Simulation summary

At the PBEsol level, AlB<sub>5</sub>N<sub>6</sub> (P3m1, trigonal) (at 3 gigapascals) shows a lowest optical phonon at the zone centre (negative if imaginary) of 153.2 cm⁻¹, a mean electronic relative permittivity of 4.839, a long-wavelength refractive index (mean over directions) of 2.200 and a birefringence (extraordinary less ordinary index) of 0.050. According to PET-OMat-S (machine-learned potential), Zr2CrHf2Mn (Cmcm) has a lowest optical phonon at the zone centre (negative if imaginary) of -84.06 cm⁻¹. According to PET-OMat-S (machine-learned potential), Bi<sub>8</sub>NiZnRh<sub>2</sub> (I4/mmm, tetragonal) has a lowest optical phonon at the zone centre (negative if imaginary) of 28.80 cm⁻¹. According to r2SCAN, Ni<sub>5</sub>VAs (P4/mmm, tetragonal) has a lowest optical phonon at the zone centre (negative if imaginary) of 150.6 cm⁻¹. According to MACE-MPA-0 (machine-learned potential), InCo<sub>7</sub> (Fm-3m, cubic) has a lowest optical phonon at the zone centre (negative if imaginary) of 24.85 cm⁻¹. According to r2SCAN, SrMg4Ag5 (P4/mmm) has a lowest optical phonon at the zone centre (negative if imaginary) of 44.13 cm⁻¹. According to PBEsol, HgPt<sub>2</sub>Ca<sub>2</sub> (Immm, orthorhombic) has a lowest optical phonon at the zone centre (negative if imaginary) of 52.98 cm⁻¹. At the MACE-MPA-0 (machine-learned potential) level, Zn<sub>2</sub>CdMgO<sub>4</sub> (R3m, rhombohedral) shows a lowest optical phonon at the zone centre (negative if imaginary) of 50.30 cm⁻¹. At the PET-MAD-S 1.6 (machine-learned potential) level, Cd3Sn2SeTe4 (Imm2) shows a lowest optical phonon at the zone centre (negative if imaginary) of -54.54 cm⁻¹. According to MACE-MPA-0 (machine-learned potential), rocksalt scandium mononitride (Fm-3m, cubic) ((001) plane strained biaxially by +0.5%) has a lowest optical phonon at the zone centre (negative if imaginary) of 274.4 cm⁻¹. At the optB88-vdW level, COTe (R3m) (+2% uniaxial strain along [11-20]) (remark: doubtful: the differences between the cells may be largely numerical noise or rounding) shows a lowest optical phonon at the zone centre (negative if imaginary) of 70.61 cm⁻¹. According to PET-OMAD-S (machine-learned potential), PbAlAgSe<sub>4</sub> (I-4, tetragonal) has a lowest optical phonon at the zone centre (negative if imaginary) of 45.31 cm⁻¹. At the MACE-MPA-0 (machine-learned potential) level, ScInAl2N4 (Cmmm) shows a lowest optical phonon at the zone centre (negative if imaginary) of -142.0 cm⁻¹. At the MACE-MPA-0 (machine-learned potential) level, NbAlF5 (Immm) shows a lowest optical phonon at the zone centre (negative if imaginary) of 36.67 cm⁻¹. At the rVV10 level, C<sub>13</sub>H<sub>12</sub>N<sub>2</sub>O<sub>2</sub> (P-1, triclinic) (at 1 gigapascals) shows a lowest optical phonon at the zone centre (negative if imaginary) of 56.36 cm⁻¹. According to PBEsol, SnInAu<sub>6</sub> (Cmmm, orthorhombic) has a lowest optical phonon at the zone centre (negative if imaginary) of 50.58 cm⁻¹, a reflectance at 589 nm of 73.71 %, a refractive index at 589 nm of 1.881, an extinction coefficient at 589 nm of 4.507 and an extinction coefficient at 193 nm of 1.840. At the PBEsol level, GaMo<sub>3</sub>Nb<sub>3</sub>Ge (R3, rhombohedral) shows a lowest optical phonon at the zone centre (negative if imaginary) of 134.9 cm⁻¹. At the PET-OMat-S (machine-learned potential) level, MnFeGe2 (P4/mmm) shows a lowest optical phonon at the zone centre (negative if imaginary) of 127.3 cm⁻¹. According to PBEsol, Re<sub>3</sub>Ge (Pm-3n, cubic) has a lowest optical phonon at the zone centre (negative if imaginary) of -64.48 cm⁻¹. At the PET-OMat-S+D3(BJ) (machine-learned potential) level, Y2ScAlN4 (C2/m) shows a lowest optical phonon at the zone centre (negative if imaginary) of 109.3 cm⁻¹. According to r2SCAN, LaLiTe<sub>2</sub> (R-3m, rhombohedral) has a lowest optical phonon at the zone centre (negative if imaginary) of 87.18 cm⁻¹. According to PET-OMAD-S (machine-learned potential), RuAlNb (Pmma, orthorhombic) has a lowest optical phonon at the zone centre (negative if imaginary) of 83.96 cm⁻¹. According to MACE-MPA-0 (machine-learned potential), Al<sub>6</sub>CuRu<sub>3</sub> (P3m1, trigonal) has a lowest optical phonon at the zone centre (negative if imaginary) of 73.66 cm⁻¹. According to PET-MAD-S 1.6 (machine-learned potential), ZnAg<sub>9</sub> (Pmmm, orthorhombic) has a lowest optical phonon at the zone centre (negative if imaginary) of 21.31 cm⁻¹. According to PET-MAD-S 1.6 (machine-learned potential), GaCu<sub>3</sub>Pd<sub>4</sub> (I4/mmm, tetragonal) has a lowest optical phonon at the zone centre (negative if imaginary) of 95.02 cm⁻¹. According to PET-OMat-S (machine-learned potential), Bi<sub>2</sub>CuLiSe<sub>4</sub> (P2/m, monoclinic) has a lowest optical phonon at the zone centre (negative if imaginary) of -29.89 cm⁻¹. At the PET-OMat-S (machine-learned potential) level, Dy4SiSe3 (I4/mmm) shows a lowest optical phonon at the zone centre (negative if imaginary) of 64.40 cm⁻¹. At the PBEsol level, AlGa<sub>2</sub>PS<sub>3</sub> (Cm, monoclinic) shows a lowest optical phonon at the zone centre (negative if imaginary) of 70.08 cm⁻¹. According to PET-OMat-S (machine-learned potential), PdRuP (F-43m, cubic) has a lowest optical phonon at the zone centre (negative if imaginary) of 224.2 cm⁻¹. According to PET-OMat-S+D3(BJ) (machine-learned potential), ScAuBrI<sub>3</sub> (P1, triclinic) has a lowest optical phonon at the zone centre (negative if imaginary) of 17.95 cm⁻¹. At the PET-OMat-S (machine-learned potential) level, Co3AgAl3 (I4mm) shows a lowest optical phonon at the zone centre (negative if imaginary) of 45.82 cm⁻¹. According to PBEsol, WCo<sub>5</sub>Si<sub>4</sub> (P4/mmm, tetragonal) has a lowest optical phonon at the zone centre (negative if imaginary) of 71.74 cm⁻¹.